First-principles data

a-InGaZnO4 at a low density of 4.75 g/cm³, O atom (bonded to 1 In and 2 Ga; 2.97 Å from the defect) at an O vacancy (charge 0; the missing O was bonded to 1 In and 2 Zn; nearest metals In at 2.0 Å, Zn at 2.2 Å, Zn at 2.6 Å, Ga at 3.1 Å and Ga at 3.3 Å)
functional: LAK on r2SCAN geometries
remark: such values missed their lab check; a learned potential made the glass; includes a lasting rearrangement of the glass
quadrupole coupling C_Q of ¹⁷O: -4.81 MHz